Task: estimate the PBEsol result for the (11-20) surface of Cu2InAlO4 [P-3m1] (6.1 Å film).
Answer: electron affinity 4.18 eV